Ag₃Br₂F (space group Cmc2₁, orthorhombic) by r²SCAN → Bader volume averaged over Ag sites 19.7 Å³, Bader volume averaged over Br sites 28.5 Å³, Bader volume averaged over F sites 13.5 Å³
TiVCP (space group P6̄m2, hexagonal) by r²SCAN → Bader volume averaged over Ti sites 8.4 Å³, Bader volume averaged over V sites 8.5 Å³, Bader volume averaged over C sites 12.2 Å³, Bader volume averaged over P sites 17.9 Å³
CaScGa₂ (space group Amm2, orthorhombic) by r²SCAN → Bader volume averaged over Ca sites 14.5 Å³, Bader volume averaged over Sc sites 14.6 Å³, Bader volume averaged over Ga sites 31.1 Å³
LuBi2O4Cl (space group P4/mmm) by r²SCAN → Bader volume averaged over Lu sites 11.6 Å³, Bader volume averaged over Bi sites 19.8 Å³, Bader volume averaged over O sites 13.0 Å³, Bader volume averaged over Cl sites 28.1 Å³
Sc₂CoRh (space group P4/mmm, tetragonal) by r²SCAN → Bader volume averaged over Sc sites 10.4 Å³, Bader volume averaged over Co sites 19.7 Å³, Bader volume averaged over Rh sites 23.9 Å³
C₁₄H₂₄Cl₂N₄O₁₀ (space group P1̄, triclinic) by r2SCAN+rVV10 → Bader volume averaged over C sites 9.5 Å³, Bader volume averaged over H sites 4.7 Å³, Bader volume averaged over O sites 17.5 Å³, Bader volume averaged over N sites 12.4 Å³, Bader volume averaged over Cl sites 5.5 Å³
CsI₅ (space group Cmcm, orthorhombic) by r2SCAN+rVV10 → Bader volume averaged over Cs sites 40.3 Å³, Bader volume averaged over I sites 47.5 Å³
Zr₂FeSb (space group P2₁/m, monoclinic) by r²SCAN → Bader volume averaged over Zr sites 16.3 Å³, Bader volume averaged over Fe sites 19.9 Å³, Bader volume averaged over Sb sites 28.9 Å³
Y₄Ni₁₀Ga₂₁ (space group C2/m, monoclinic) by r²SCAN → Bader volume averaged over Y sites 14.5 Å³, Bader volume averaged over Ni sites 14.4 Å³, Bader volume averaged over Ga sites 15.6 Å³
barium iridium trioxide (BaIrO₃) (space group R3̄m, rhombohedral) by r²SCAN → Bader volume averaged over Ba sites 22.3 Å³, Bader volume averaged over Ir sites 11.6 Å³, Bader volume averaged over O sites 12.1 Å³
C₈H₁₆O₄ (space group I4, tetragonal) by r2SCAN+rVV10 → Bader volume averaged over C sites 7.5 Å³, Bader volume averaged over H sites 6.3 Å³, Bader volume averaged over O sites 12.8 Å³
Y₂Zr₃Ni₂ (space group C2/m, monoclinic) by r²SCAN → Bader volume averaged over Y sites 18.4 Å³, Bader volume averaged over Zr sites 22.4 Å³, Bader volume averaged over Ni sites 24.3 Å³
LaY2Au6 (space group Immm) by r²SCAN → Bader volume averaged over La sites 21.8 Å³, Bader volume averaged over Y sites 15.0 Å³, Bader volume averaged over Au sites 25.9 Å³
La₆PdGa₂ (space group P6̄2m, hexagonal) by r²SCAN → Bader volume averaged over La sites 27.9 Å³, Bader volume averaged over Pd sites 32.9 Å³, Bader volume averaged over Ga sites 33.5 Å³
barium superoxide (Ba(O₂)₂) (space group P2₁/c, monoclinic) by r²SCAN → Bader volume averaged over Ba sites 23.4 Å³, Bader volume averaged over O sites 14.7 Å³
MnPtZn2 (space group Pmmn) by r²SCAN → Bader volume averaged over Mn sites 11.3 Å³, Bader volume averaged over Pt sites 21.0 Å³, Bader volume averaged over Zn sites 12.3 Å³
KMg6(P3O10)(P2O7)2 (space group P21/m) by r²SCAN → Bader volume averaged over K sites 18.7 Å³, Bader volume averaged over Mg sites 4.9 Å³, Bader volume averaged over P sites 2.7 Å³, Bader volume averaged over O sites 14.8 Å³
In₅Sn₂Bi₄ (space group P2/m, monoclinic) by r2SCAN+rVV10 → Bader volume averaged over In sites 26.9 Å³, Bader volume averaged over Sn sites 31.5 Å³, Bader volume averaged over Bi sites 33.0 Å³
Sc₃CuC₄ (space group Immm, orthorhombic) by r²SCAN → Bader volume averaged over Sc sites 9.7 Å³, Bader volume averaged over Cu sites 12.9 Å³, Bader volume averaged over C sites 12.4 Å³
ordered Mg₀.₅Zn₀.₅Pt (space group Cmmm, orthorhombic) by r²SCAN → Bader volume averaged over Mg sites 4.9 Å³, Bader volume averaged over Pt sites 21.6 Å³, Bader volume averaged over Zn sites 10.8 Å³
Ca₃NBr₃ (space group P2₁/m, monoclinic) by r2SCAN+rVV10 → Bader volume averaged over Ca sites 13.3 Å³, Bader volume averaged over N sites 22.6 Å³, Bader volume averaged over Br sites 35.8 Å³
Ra₂US₄ (space group Pbam, orthorhombic) by r2SCAN+rVV10 → Bader volume averaged over Ra sites 31.4 Å³, Bader volume averaged over U sites 20.6 Å³, Bader volume averaged over S sites 33.1 Å³
Hf₂Ti (space group Pnma, orthorhombic) by r²SCAN → Bader volume averaged over Hf sites 22.1 Å³, Bader volume averaged over Ti sites 18.0 Å³
C9H11NO3S (space group P21/m) by r2SCAN+rVV10 → Bader volume averaged over C sites 9.1 Å³, Bader volume averaged over H sites 6.2 Å³, Bader volume averaged over O sites 14.9 Å³, Bader volume averaged over N sites 12.4 Å³, Bader volume averaged over S sites 32.8 Å³
Fe₃Cr₂V(PO₄)₆ (space group P1, triclinic) by r2SCAN+U → Bader volume averaged over Fe sites 7.5 Å³, Bader volume averaged over Cr sites 8.8 Å³, Bader volume averaged over V sites 7.8 Å³, Bader volume averaged over P sites 2.8 Å³, Bader volume averaged over O sites 14.7 Å³
CoAlAm₃S₇ (space group P6₃, hexagonal) by r²SCAN → Bader volume averaged over Co sites 9.8 Å³, Bader volume averaged over Al sites 4.9 Å³, Bader volume averaged over Am sites 20.2 Å³, Bader volume averaged over S sites 25.9 Å³
TaOsTe₄ (space group Pmn2₁, orthorhombic) by r2SCAN+rVV10 → Bader volume averaged over Os sites 18.6 Å³, Bader volume averaged over Ta sites 14.6 Å³, Bader volume averaged over Te sites 30.9 Å³
TmAsSe (space group Pnma, orthorhombic) by r²SCAN → Bader volume averaged over Tm sites 14.6 Å³, Bader volume averaged over As sites 22.6 Å³, Bader volume averaged over Se sites 27.2 Å³
WPt₁₂Zn₃ (space group P4/mmm, tetragonal) by r²SCAN → Bader volume averaged over W sites 12.2 Å³, Bader volume averaged over Pt sites 16.4 Å³, Bader volume averaged over Zn sites 9.9 Å³
Nb₁₅Ru (space group Pm3̄m, cubic) by r²SCAN → Bader volume averaged over Nb sites 17.5 Å³, Bader volume averaged over Ru sites 20.9 Å³
CaRh₆Zn₅ (space group Immm, orthorhombic) by r²SCAN → Bader volume averaged over Ca sites 10.5 Å³, Bader volume averaged over Rh sites 17.3 Å³, Bader volume averaged over Zn sites 11.2 Å³
Hf₅P₂Te₄ (space group R3̄m, rhombohedral) by r2SCAN+rVV10 → Bader volume averaged over Hf sites 14.5 Å³, Bader volume averaged over P sites 22.9 Å³, Bader volume averaged over Te sites 33.3 Å³